Calculated properties

With r²SCAN, we obtain for Ca2GeAs2 [P2_1/c] a germanium 4s occupation number per atom of 1.4, a band center ε_4s − E_VBM of occupied Ge states of -8.92 eV, a germanium 4p occupation number per atom of 2.8, an arsenic 4s occupation number per atom of 1.7, a band center ε_4s − E_VBM of occupied As states of -10.20 eV and an arsenic 4p occupation number per atom of 4.4. With r²SCAN, we obtain for Fr3Na(O2)4 [I-42m] a magnetic moment of 0.0 μB per atom.